According to mBJ, ordered Hf0.75Zr0.25O2 (I-42m) has a calculated widest gap near the Fermi level of 5.697 eV and a calculated gap between filled and empty levels of 5.697 eV.
According to HSE06@PBE, the (100) surface of Sr2MgB2O6 (C2/m) (4.0 Å film) has an ionization energy of 5.39 eV.
According to DFT-r2SCAN, the neutral V_Cu defect (next to 9 Cu and 3 Pt) in PtCu4 (R-3m) (supercell of 35 atoms) has a density of states within about 0.4 eV of the Fermi level of 0.319 states/eV per atom.
At the r²SCAN+rVV10 level, a two-dimensional crystal of Ti2N2ClBr (Pmm2) (number of layers: 3) shows a cleavage energy of 0.26 J/m2.